Simulation summary

Compound  Symmetry  System  Method  Remark  Result
Ti<sub>3</sub>Ca<sub>2</sub>O<sub>8</sub>  No. 12  substitutional Sc on the Ca site (Sc<sub>Ca</sub>), 1 in 8  hybrid DFT (HSE06)  doubtful  net μ<sub>spin</sub> per cell 0.000 μB; largest atomic spin magnetic moment 0.000 μB
PtN<sub>2</sub>O<sub>2</sub>  No. 166  substitutional Ag on the Pt site (Ag<sub>Pt</sub>), 1 in 7  DFT (r2SCAN)  -  net μ<sub>spin</sub> per cell 3 μB; largest atomic spin magnetic moment 0.699 μB
Cs2CdS2  Ibam  Cu substituting for Cd, 1 in 6  DFT (r2SCAN)  -  net μ<sub>spin</sub> per cell 1 μB; largest atomic spin magnetic moment 0.424 μB
NiBa<sub>4</sub>SbO<sub>8</sub>  No. 10  substitutional Lu on the Ba site (Lu<sub>Ba</sub>) (site 2 of 2), 1 in 8  DFT (PBEsol)  doubtful: it relaxed to a cell whose proportions differ from the given one's by over 8%  net μ<sub>spin</sub> per cell 3 μB; largest atomic spin magnetic moment 1.141 μB
ordered In<sub>0.5</sub>Ga<sub>0.25</sub>Al<sub>0.25</sub>N  No. 82  substitutional Cd on the In site (Cd<sub>In</sub>) (site 1 of 2), 12.5% Cd  DFT (PBEsol)  doubtful: the moment doesn't fit the electron count, so bands are partly filled on this k-mesh  net μ<sub>spin</sub> per cell 0.789 μB; largest atomic spin magnetic moment 0.111 μB
InSbCl<sub>6</sub>  No. 149  neutral native Cl interstitial (Cl<sub>i</sub>), 24-atom cell  mBEEF  -  net μ<sub>spin</sub> per cell 1 μB; largest atomic spin magnetic moment 0.433 μB
Cu<sub>2</sub>YLaO<sub>4</sub>  No. 164  substitutional F on the O site (F<sub>O</sub>) (site 2 of 2), 1 in 16  DFT (PBEsol)  doubtful  net μ<sub>spin</sub> per cell 0.458 μB; largest atomic spin magnetic moment 0.055 μB
Hf<sub>3</sub>N<sub>4</sub>  No. 12  substitutional Lu on the Hf site (Lu<sub>Hf</sub>) (site 2 of 2), 1 in 12  DFT (LDA)  doubtful  net μ<sub>spin</sub> per cell 0.001 μB; largest atomic spin magnetic moment 0.000 μB
ordered Sn<sub>0.0625</sub>Ge<sub>0.875</sub>Si<sub>0.0625</sub>  No. 160  neutral Ge-site vacancy (V<sub>Ge</sub>) (site 4 of 14), 48-atom cell  DFT (r2SCAN)  doubtful  net μ<sub>spin</sub> per cell 0.000 μB
MnScAsO  No. 129  neutral native Sc interstitial (Sc<sub>i</sub>), 32-atom cell  HISS  doubtful  net μ<sub>spin</sub> per cell 36.69 μB
In<sub>5</sub>AgS<sub>4</sub>Se<sub>4</sub>  No. 111  substitutional Zn on the In site (Zn<sub>In</sub>) (next to 2 S and 2 Se), 1 in 10  hybrid DFT (HSE06)  doubtful  net μ<sub>spin</sub> per cell 1 μB
VAg<sub>2</sub>AsO<sub>6</sub>  No. 2  substitutional Cd on the Ag site (Cd<sub>Ag</sub>) (3-fold site), 1 in 8  DFT (r2SCAN)  -  net μ<sub>spin</sub> per cell 1 μB; largest atomic spin magnetic moment 0.654 μB
ordered MgS<sub>0.2</sub>Se<sub>0.8</sub>  No. 71  substitutional Sb on the S site (Sb<sub>S</sub>), 1 in 7  AM05  -  net μ<sub>spin</sub> per cell 1.002 μB; largest atomic spin magnetic moment 0.230 μB
Mo2VReTe8  Imm2  neutral Te vacancy (site 4 of 4), 24-atom cell  DFT (PBEsol)  doubtful  net μ<sub>spin</sub> per cell 0.000 μB
clinoenstatite-type MgGeO<sub>3</sub>  -  substitutional Mo on the Mg site (Mo<sub>Mg</sub>) (site 2 of 2), 25% Mo  WC  doubtful: the moment doesn't fit the electron count, so bands are partly filled on this k-mesh  net μ<sub>spin</sub> per cell 2.669 μB; largest atomic spin magnetic moment 1.551 μB
Al<sub>6</sub>BP<sub>7</sub>  No. 160  neutral native P interstitial (P<sub>i</sub>), 42-atom cell  DFT (r2SCAN)  doubtful  net μ<sub>spin</sub> per cell 0.125 μB; largest atomic spin magnetic moment 0.038 μB